Calculated properties

Formula, System, Theory, Remark, "E_CBM − ε(+2/0), each charge state in its own ground-state site [eV]"
oxygen vacancy in amorphous InGaZnO₄ (cooling rate 3 K/ps), 168-atom sample no. 8, DD-PBE0, a learned potential made the glass; not checked against measurements; corrected for the glass's own relaxation, 0.15